Computed values

* bare monoclinic HfO2(001), surface Hf atom (bonded to 5 O, and to F of the adsorbate; 0.8 Å below the adsorbate-free surface's top heavy atom) beside reacted F2 (split into 2 × F (on Hf)), coverage 0.95 per nm²: PBEsol ΔSCF on r2SCAN+rVV10 geometries (remark: its lab check passed, but had no case like this; the surface is metastable, as it has a lower form; its calibration, in a metal, may not carry over; other products may be lower; less sure for a transition metal in a compound) core-level Hf 4f7/2 binding energy (from the vacuum level of the adsorbate-free surface, calibrated to one measured line) 21.73 eV
* α-cristobalite SiO2(101) with 4.9 single silanols per nm², Hf atom (in Cl2Hf; bonded to 2 Cl, and to 2 O of the surface) of the adsorbed product of the step O-HfCl3* + H → O-HfCl2* + HCl (earlier: HfCl4 binds at O-H and loses Cl as HCl), coverage 0.61 per nm²: PBEsol ΔSCF on r2SCAN+rVV10 geometries (remark: its lab check passed, but had no case like this; its calibration, in a metal, may not carry over; the product may have lower forms; about the mean of a spin-split line; less sure for a transition metal in a compound) core-level Hf 4f7/2 binding energy (from the vacuum level of the adsorbate-free surface, calibrated to one measured line) 22.02 eV